TlTeF5 (Pnma) was studied in r²SCAN+rVV10, harmonic, where its lowest phonon frequency at zone-boundary points that double the primitive cell (dispersion-corrected r2SCAN, negative if imaginary) equals 12.7 cm-1, its ω_max(Γ) (r2SCAN, no LO-TO splitting) equals 596 cm-1, its softest optical mode frequency at the Γ point (r2SCAN, negative for an unstable mode) equals 21 cm-1, its average phonon frequency (r2SCAN) equals 227 cm-1, its r2SCAN zero-point vibrational energy equals 42.1 meV per atom and its ratio of the upper to the lower edge of the first phononic band gap (r2SCAN with van der Waals correction, 1 if gapless) equals 1.17.